Formula	Case	Method	Remark	Mean electronic dielectric constant
t-phase ZrO$_2$ (P42/nmc) with 6.25% La (cation-site basis) and 1.56% compensating O vacancies (O-site basis)	epitaxially strained to the (001) plane of the polar phase at 0% biaxial strain, in its own lowest-energy orientation, single Zr$_{30}$La$_2$O$_{63}$ SQS	r²SCAN+rVV10	not checked against measurements	5.02